Calculated properties

## Ca2CN2I2 in C2/m
r2SCAN meta-GGA results
remark: doubtful
hole conductivity effective mass (directional harmonic mean): 0.877 m_e

## IrLiS2 in P-3m1
WC results
hole conductivity effective mass (directional harmonic mean): 0.752 m_e